Within r²SCAN, ScTiN₂ (#166) is found to have a net spin moment of 0.00 μ_B/atom. Within r²SCAN, GaAs: GaAs with 1 Te added and 3 As removed, in charge state −1, structure b41fa1 is found to have a ΔE vs. initial structure of -0.62 eV. Within r2SCAN+rVV10, Ag₉GaS₆ (#198) is found to have a ρ_calc of 6.48 g/cm³, an energy above the lowest-energy combination of other phases of -5 meV atom⁻¹ and a crystal binding energy relative to isolated atoms of 3.37 eV/atom. Li3Mg2SbTe2 (I-4m2) was studied in HSE, where its calculated Eg^dir equals 2.76 eV. A (101)-oriented surface of Ca₂PdH₄ (#139) was studied in r2SCAN+rVV10 (remark: may be polar), where its γ_surf equals 0.82 J/m². SrAl₂S₄ (#4) was studied in r²SCAN, where its E_f equals -1.67 eV/atom. NbS₂Cl₂ (#12) was studied in HSE06+D3, where its net spin moment equals 0.00 μ_B/atom. PbHfSi2O8 (Pmma) was studied in r²SCAN, where its r2SCAN-calculated ε_inf equals 4.16.